Computed values

M-phase (P21/c) ZrO<sub>2</sub> (-111) film with 8 layers of metal ions and vacuum on both sides, bare slab, in-plane cell relaxed, areas from the unrelaxed cell by r²SCAN+rVV10 (remark: not checked against measurements) => mean cation Bader charge in cation layer 1 (counted from the surface, mean of both faces) 2.64 e, mean cation Bader charge in cation layer 2 (counted from the surface, mean of both faces) 2.68 e, mean cation Bader charge in cation layer 3 (counted from the surface, mean of both faces) 2.67 e, mean cation Bader charge in cation layer 4 (counted from the surface, mean of both faces) 2.67 e
M-phase (P21/c) Hf<sub>0.5</sub>Zr<sub>0.5</sub>O<sub>2</sub> (110) film with 8 layers of metal ions and vacuum on both sides, alternating Hf and Zr planes, 1×2 supercell, clean surfaces by r²SCAN+rVV10 (remark: not checked against measurements) => mean cation Bader charge in cation layer 1 (counted from the face with the higher vacuum level) 2.59 e, mean cation Bader charge in cation layer 2 (counted from the face with the higher vacuum level) 2.64 e, mean cation Bader charge in cation layer 3 (counted from the face with the higher vacuum level) 2.66 e, mean cation Bader charge in cation layer 4 (counted from the face with the higher vacuum level) 2.66 e, mean cation Bader charge in cation layer 5 (counted from the face with the higher vacuum level) 2.66 e, mean cation Bader charge in cation layer 6 (counted from the face with the higher vacuum level) 2.66 e